Computed values

| compound | symmetry | case | theory | remark | defect formation energy [eV] |
|---|---|---|---|---|---|
| HfTiO4 | P21212 | neutral Hf vacancy, 24-atom cell, from the pure elements | r²SCAN | - | 17.53 |
| PdNiAl3 | P3m1 | neutral Al-on-Pd antisite, 30-atom cell, from the pure elements | DFT-LDA | doubtful | 1.94 |
| GeS<sub>2</sub>Sb<sub>2</sub>Te<sub>2</sub> | #160 | neutral sulfur vacancy (V<sub>S</sub>) (6-fold site), 28-atom supercell, elemental reference states | rVV10 | - | 1.83 |
| ordered Si<sub>2.5</sub>Ge<sub>0.5</sub>N<sub>4</sub> | #6 | neutral nitrogen vacancy (V<sub>N</sub>) (site 7 of 8), 42-atom supercell, elemental reference states | DFT-LDA | doubtful: it includes the strain energy of another functional's geometry | 6.30 |
| Al<sub>3</sub>CuPt | #164 | neutral native platinum interstitial (Pt<sub>i</sub>), 30-atom supercell, elemental reference states | LAK | doubtful: it includes the strain energy of another functional's geometry | -1.88 |
| AlInO<sub>3</sub> | #161 | neutral hydrogen interstitial defect (H<sub>i</sub>), 40-atom supercell, elemental reference states | PET-OMat-S (machine-learned potential) | - | 1.38 |
| ordered InGa0.5Al0.5O3 | P-6m2 | Ga_i^{×}, 30-atom cell, from the pure elements | GGA-PBEsol | - | 4.60 |
| ordered Ga<sub>0.5</sub>Al<sub>0.5</sub>N | #8 | neutral gallium on the aluminum site (Ga<sub>Al</sub>) (site 1 of 3), 24-atom supercell, elemental reference states | GGA-PBEsol | - | 1.80 |
| Sn3SSe5 | P3m1 | neutral S vacancy, 36-atom cell, from the pure elements | PET-OMAD-S (machine-learned potential) | doubtful: it includes the strain energy of another functional's geometry | 1.34 |
| MoSe<sub>4</sub>Ta | #8 | neutral selenium vacancy (V<sub>Se</sub>) (site 1 of 4), 36-atom supercell, elemental reference states | r²SCAN | doubtful: it includes the strain energy of another functional's geometry | 2.74 |
| RuAl | P4/mmm | neutral Ru-on-Al antisite, under -2.4% of biaxial strain in the (001) plane, 32-atom cell, Al-rich | GGA-PBE | doubtful: it includes the strain energy of another functional's geometry | 3.75 |
| Al<sub>5</sub>GaN<sub>6</sub> | #157 | neutral nitrogen vacancy (V<sub>N</sub>) (site 1 of 3), 36-atom supercell, elemental reference states | SevenNet-0 (machine-learned potential) | - | 6.02 |
| YMo4N5 | P4/mmm | neutral Mo vacancy, 30-atom cell, from the pure elements | GGA-PBE | doubtful: it includes the strain energy of another functional's geometry | 1.43 |
| cubic strontium titanate | #221 | neutral strontium on the titanium site (Sr<sub>Ti</sub>), 35-atom supercell, elemental reference states | GGA-PBE | - | 8.98 |
| CaO<sub>3</sub>Sr<sub>2</sub> | #164 | neutral calcium vacancy (V<sub>Ca</sub>), -2.4% biaxial strain in the (0001) plane (cubic {111}), 24-atom supercell, referenced to the pure elements | MACE-MPA-0 (machine-learned potential) | - | 7.72 |
| InAlP2 | P-4m2 | neutral P interstitial, 32-atom cell, from the pure elements | r2SCAN+rVV10 | - | 3.69 |
| Ni3IrGe2Si2 | I4mm | neutral Ir-on-Ni antisite (next to 4 Ge and 2 Si), 32-atom cell, from the pure elements | GGA-PBE | - | 0.12 |
| CoNiSi4 | P4/mmm | neutral Ni-on-Si antisite, 24-atom cell, from the pure elements | GGA-PBEsol | - | 1.17 |
| Mg<sub>2</sub>S<sub>3</sub>Sn | #71 | neutral sulfur vacancy (V<sub>S</sub>) (site 1 of 2), 30-atom supercell, elemental reference states | SevenNet-l3i5 (machine-learned potential) | - | 2.14 |
| RuCuAl4 | P4/mmm | neutral Ru vacancy, 24-atom cell, from the pure elements | PET-OMAD-S (machine-learned potential) | - | 2.35 |
| Al<sub>2</sub>GaInSb<sub>4</sub> | #6 | neutral antimony on the gallium site (Sb<sub>Ga</sub>), 32-atom supercell, elemental reference states | GGA-PBE | doubtful: it includes the strain energy of another functional's geometry | 1.79 |
| Al<sub>2</sub>CuNiPt | #156 | neutral platinum vacancy (V<sub>Pt</sub>), 30-atom supercell, elemental reference states | GGA-PBEsol | - | 2.51 |
| Sb4Se3Te3 | P1 | neutral Se-on-Te antisite (site 3 of 3), 30-atom cell, from the pure elements | SevenNet-l3i5 (machine-learned potential) | - | -0.14 |
| BaCsSb<sub>4</sub> | #6 | neutral barium vacancy (V<sub>Ba</sub>), 36-atom supercell, elemental reference states | GGA-PBE | - | 3.23 |
| aluminum nitride | - | neutral nitrogen vacancy (V<sub>N</sub>) in a sheet, 32-atom host supercell, Al-rich regime | optB88-vdW | doubtful: it includes the strain energy of another functional's geometry | 3.27 |
| Pb<sub>5</sub>S<sub>4</sub>Se<sub>2</sub>Sn | #10 | neutral tin on the selenium site (Sn<sub>Se</sub>) (site 1 of 2), 24-atom supercell, elemental reference states | PET-MAD-S 1.6 (machine-learned potential) | - | 2.52 |
| S<sub>2</sub>Se<sub>3</sub>TeZn<sub>6</sub> | #156 | neutral zinc vacancy (V<sub>Zn</sub>) (site 5 of 6), 36-atom supercell, elemental reference states | SCAN | doubtful: it includes the strain energy of another functional's geometry | 1.75 |
| AlIn<sub>2</sub>P<sub>3</sub> | #156 | neutral phosphorus vacancy (V<sub>P</sub>) (next to 3 Al and 1 In), 24-atom supercell, elemental reference states | r²SCAN | - | 3.83 |
| ClI<sub>2</sub>Na<sub>3</sub> | #164 | neutral sodium vacancy (V<sub>Na</sub>) (next to 3 Cl and 3 I), 24-atom supercell, elemental reference states | DFT-LDA | doubtful: it includes the strain energy of another functional's geometry | 3.68 |
| SrLaCuO4 | I4mm | neutral La vacancy, 35-atom cell, from the pure elements | MACE-MPA-0 (machine-learned potential) | - | 9.80 |
| CHf<sub>2</sub>N<sub>4</sub>Ti<sub>3</sub> | #160 | neutral nitrogen on the carbon site (N<sub>C</sub>), 40-atom supercell, elemental reference states | PET-OMat-S (machine-learned potential) | - | -1.62 |
| TaWS4 | P-6m2 | neutral W vacancy, 24-atom cell, from the pure elements | SevenNet-0 (machine-learned potential) | doubtful: it includes the strain energy of another functional's geometry | 4.32 |